Computed values

| Crystal | Symmetry | Method | Theoretical band gap [eV] |
|---|---|---|---|
| SrCuTeO6 | P-31c, trigonal | HSE | 0.00 |